## Mo(N(CH3)2)4/purge/N2H4/purge sequence for thermal ALD of Mo on Mo(110), doses: 10 Pa for 2 s then 100 Pa for 10 s, with 5 s purges
a mean-field microkinetic model on RPBE//rev-vdW-DF2 (worse than guessing on published processes) results
remark: this model missed its lab check; the model has no sink for the precursor's carbon, so any that stays limits growth; saturation is unsure, as dense layers rebuild the surface; no growth of Mo; that may be false, as this functional puts deposition too far uphill
net number of Mo atoms deposited per unit area per cycle at 300 °C: 0.00 atoms/nm²
net number of Mo atoms deposited per unit area per cycle at 400 °C: 0.00 atoms/nm²

## thermal ALD of Mo3Si on Si-terminated Mo3Si(110) using MoOCl4 and then SiH2Cl2, doses: 10 Pa for 2 s then 100 Pa for 10 s, with 5 s purges
a mean-field microkinetic model on r2SCAN+rVV10//rev-vdW-DF2 (worse than guessing on published processes) results
remark: this model missed its lab check; some by-products' volatility is assumed; saturation is unsure, as dense layers rebuild the surface; no growth of Mo3Si, with solid SiO2 favoured; that may be false, as this functional puts deposition too far uphill; the amount may depend on the film's assumed reach
net number of Mo atoms deposited per unit area per cycle at 300 °C: 0.00 atoms/nm²
net number of Si atoms deposited per unit area per cycle at 300 °C: 0.00 atoms/nm²

## thermal ALD of MoSi2 on Si-terminated tetragonal MoSi2(112) from Mo(N(CH3)2)4, then SiH2I2, doses: 10 Pa for 2 s then 100 Pa for 10 s, with 5 s purges
a mean-field microkinetic model on RPBE//rev-vdW-DF2 (worse than guessing on published processes) results
remark: this model missed its lab check; growth from the precursor alone may be false; the model has no sink for the precursor's carbon, so any that stays limits growth; no growth of MoSi2; that may be false, as this functional puts deposition too far uphill
net number of Mo atoms deposited per unit area per cycle at 100 °C: 0.00 atoms/nm²
net number of Si atoms deposited per unit area per cycle at 100 °C: 0.00 atoms/nm²
net number of Mo atoms deposited per unit area per cycle at 200 °C: 0.00 atoms/nm²
net number of Si atoms deposited per unit area per cycle at 200 °C: 0.00 atoms/nm²
net number of Mo atoms deposited per unit area per cycle at 300 °C: 0.00 atoms/nm²
net number of Si atoms deposited per unit area per cycle at 300 °C: 0.00 atoms/nm²